DFT results

gas-phase dissociative electron attachment e⁻ + TaF4(NHMe) → TaF3(NHMe) + F⁻ by B2GP-PLYP-D3(BJ)//ωB97X-D3(BJ) (remark: not checked against measurements) => thermochemical threshold energy at 0 K 2.96 eV
the gas-phase dissociative ionization e⁻ + Hdmap → CH3CH(CH2)OH⁺ (rearranged) + NMe2 + 2 e⁻, parent molecule: 1-dimethylamino-2-propanol by ωB97M-V//ωB97X-D3(BJ) => thermochemical threshold energy at 0 K 9.09 eV
gas-phase dissociative ionization e⁻ + Nb(NtBu)Br → Nb(NtBu)⁺ + Br + 2 e⁻ by PBE0-D3(BJ)//ωB97X-D3(BJ) (remark: not checked against measurements) => thermochemical threshold energy at 0 K 10.51 eV
gas-phase ion-pair formation e⁻ + Si(nPr)(OMe) → Si(nPr)⁺ + OCH3⁻ + e⁻ by B2GP-PLYP-D3(BJ)//ωB97X-D3(BJ) (remark: not checked against measurements) => thermochemical threshold energy at 0 K 9.83 eV